DFT results

* hexagonal AuBaO2 in P63/mmc, no. 194: r2SCAN formation enthalpy -1.5 eV atom⁻¹
* monoclinic BaSiS3 in C2/c, no. 15: r²SCAN+rVV10 formation enthalpy -1.5 eV atom⁻¹
* tetragonal Al2Pd2Ba in I4/mmm, no. 139: r2SCAN formation enthalpy -0.7 eV atom⁻¹
* orthorhombic Zn6Cu5Ru in Immm, no. 71: r2SCAN formation enthalpy -0.1 eV atom⁻¹
* tetragonal PtNiBiO6 in P42nm, no. 102: r²SCAN+U formation enthalpy -0.9 eV atom⁻¹
* tetragonal IrNiScSi3 in I4/mmm, no. 139: r2SCAN formation enthalpy -0.8 eV atom⁻¹
* hexagonal GaInV4N2 in P-6m2, no. 187: r2SCAN formation enthalpy -0.8 eV atom⁻¹
* tetragonal MgY2Ca in P4/mmm, no. 123: r2SCAN formation enthalpy 0.0 eV atom⁻¹
* Cu3ZnF7 in R3m: r2SCAN formation enthalpy -1.8 eV atom⁻¹
* monoclinic C13H10Br2N2 in C2/c, no. 15: r²SCAN+rVV10 formation enthalpy 0.1 eV atom⁻¹
* Mg2Ag8In in Imm2: r2SCAN formation enthalpy -0.1 eV atom⁻¹
* BaRh5Sb2 in Immm: r2SCAN formation enthalpy -0.4 eV atom⁻¹
* orthorhombic MoCoSeO6 in P21212, no. 18: r²SCAN+U+rVV10 formation enthalpy -1.4 eV atom⁻¹
* monoclinic Cu5Pt4Ni2 in P2/m, no. 10: r2SCAN formation enthalpy -0.1 eV atom⁻¹
* tetragonal ZnHf4Mg in P4/mmm, no. 123: r2SCAN formation enthalpy -0.1 eV atom⁻¹
* Ca3Cu8Ga3 in C2/m: r2SCAN formation enthalpy -0.2 eV atom⁻¹
* rhombohedral AlCo4Mn2Ge in R-3m, no. 166: r2SCAN formation enthalpy -0.3 eV atom⁻¹
* Pd8InGe2 in C2/m: r2SCAN formation enthalpy -0.4 eV atom⁻¹
* tetragonal Rh4Ru in I4/m, no. 87: r2SCAN formation enthalpy 0.0 eV atom⁻¹
* tetragonal ZnCuLa4 in P4/mmm, no. 123: r2SCAN formation enthalpy -0.2 eV atom⁻¹
* monoclinic Au2Na3KP2 in Pm, no. 6: r2SCAN formation enthalpy -0.6 eV atom⁻¹
* triclinic Ge2S3Br2 in P-1, no. 2: r²SCAN+rVV10 formation enthalpy -0.5 eV atom⁻¹
* rhombohedral AuRbCl2 in R-3m, no. 166: r²SCAN+rVV10 formation enthalpy -1.2 eV atom⁻¹
* cubic BePt in Pm-3m, no. 221: r2SCAN formation enthalpy -0.8 eV atom⁻¹
* orthorhombic Ir2Mg4LaCa in Amm2, no. 38: r2SCAN formation enthalpy -0.4 eV atom⁻¹
* orthorhombic Zn3Ir in Pmmn, no. 59: r2SCAN formation enthalpy -0.3 eV atom⁻¹
* CsK2Bi2Br9 in P321: r²SCAN+rVV10 formation enthalpy -1.3 eV atom⁻¹
* tetragonal SnMg4La5 in P4/mmm, no. 123: r2SCAN formation enthalpy -0.3 eV atom⁻¹
* triclinic C20H14CuN10O14S4 in P-1, no. 2: r²SCAN+rVV10 formation enthalpy -0.1 eV atom⁻¹
* hexagonal SrBaAsH in P63mc, no. 186: r²SCAN+rVV10 formation enthalpy -1.1 eV atom⁻¹
* Ti4CAs2P in P-3m1: r2SCAN formation enthalpy -1.1 eV atom⁻¹
* Ti8Pt3Ag in P4/mmm: r2SCAN formation enthalpy -0.6 eV atom⁻¹